Relaxed structures from a DFT study of a free-standing (112) film of 8 cation layers cut from tetragonal (P42/nmc) Hf0.5Zr0.5O2; indexed on a 3.6 × 3.6 × 5.2 Å cell, Hf and Zr in alternate planes, with 3 × (O added as a peroxide) on each face per 37 Å² cell

They can include metastable forms, forms that only their symmetry keeps from distorting, and reference structures, such as a clean host or a free molecule. Many lattices were held, and may come from another functional. Learned potentials proposed many of the starting structures, and made any amorphous part.

A film (8 Hf, 38 O and 8 Zr atoms), relaxed in r2SCAN+rVV10:
54
Lattice="5.0625 0 0 0 7.2434 0 0 0 30.2" pbc="T T F"
O 2.77 6.45 6.993
O 2.849 2.356 7.814
O 3.353 5.637 8.089
O 0.369 1.409 8.379
O 0.35 2.887 8.399
Zr 2.286 0.207 8.666
Hf 2.123 4.097 8.887
O 0.989 5.831 9.006
O 2.903 2.169 9.285
O 3.573 0.063 10.344
Hf 4.857 2.118 10.314
O 3.509 4.358 10.451
O 1.021 3.772 10.678
Zr 4.993 5.846 10.749
O 1.062 0.596 10.802
O 3.808 2.103 12.061
O 1.338 5.761 12.236
Hf 2.46 0.449 12.375
Zr 2.485 4.012 12.375
O 3.827 6.021 12.592
O 1.435 2.307 12.77
O 3.774 3.881 14.015
O 1.21 0.242 14.06
Zr 5.048 2.252 14.204
O 3.729 0.653 14.329
O 1.243 4.27 14.332
Hf 5.037 5.879 14.261
O 1.245 2.15 15.851
O 3.807 5.694 15.901
Zr 2.484 0.495 15.992
Hf 2.484 4.106 15.962
O 1.263 6.089 16.148
O 3.786 2.529 16.226
O 3.765 0.372 17.627
O 1.228 4.033 17.551
Hf 0.03 2.383 17.849
O 1.21 0.651 17.927
Zr 0.045 5.933 17.869
O 3.892 4.237 18.21
O 1.456 5.846 19.43
Hf 2.574 0.546 19.462
O 1.459 2.528 19.564
O 4.043 2.001 19.738
Zr 2.667 4.217 19.848
O 4.006 6.356 19.872
O 4.687 4.192 20.877
O 1.533 0.529 21.204
Zr 0.36 2.255 21.374
Hf 0.245 6.157 21.495
O 2.176 3.493 21.81
O 2.15 4.964 21.785
O 4.219 0.673 22.126
O 4.739 4.121 22.356
O 4.885 7.138 23.207

A film (8 Hf, 38 O and 8 Zr atoms), relaxed in r2SCAN+rVV10:
54
Lattice="5.0625 0 0 0 7.2434 0 0 0 30.3" pbc="T T F"
O 2.244 2.852 6.992
O 2.087 5.878 7.836
O 1.571 2.071 8.067
O 4.554 5.021 8.412
O 4.581 6.493 8.387
Hf 2.649 3.833 8.705
Zr 2.774 0.494 8.831
O 3.939 2.228 9.019
O 2.035 5.8 9.315
O 1.352 3.631 10.328
Zr 0.024 5.772 10.343
O 1.392 0.761 10.462
O 3.871 0.212 10.646
Hf 4.979 2.209 10.762
O 3.874 4.159 10.81
O 1.288 5.77 11.931
Hf 2.421 0.368 12.343
O 3.631 2.084 12.317
Zr 2.455 4.08 12.359
O 1.118 2.385 12.584
O 3.635 5.992 12.73
O 1.157 0.205 13.976
O 3.646 3.899 14.105
Zr 4.909 2.285 14.228
O 1.141 4.347 14.271
Hf 4.866 5.919 14.337
O 3.72 0.621 14.496
O 1.204 2.18 15.774
Hf 2.334 4.108 15.943
O 3.673 5.688 16.005
Zr 2.372 0.51 16.05
O 1.116 6.131 16.175
O 3.699 2.591 16.316
O 1.109 4.05 17.563
O 3.626 0.396 17.698
Zr 4.971 5.966 17.902
O 1.075 0.7 17.958
Hf 4.95 2.441 17.969
O 3.813 4.293 18.356
Hf 2.428 0.626 19.515
O 1.295 5.862 19.516
O 1.326 2.561 19.638
O 3.891 2.058 19.801
Zr 2.54 4.197 19.944
O 3.869 6.44 19.974
O 4.55 4.203 20.976
O 1.422 0.557 21.264
Hf 0.194 6.169 21.427
Zr 0.161 2.259 21.575
O 2.028 4.982 21.844
O 2.049 3.513 21.923
O 4.141 0.55 22.266
O 4.604 4.372 22.45
O 4.924 1.262 23.308
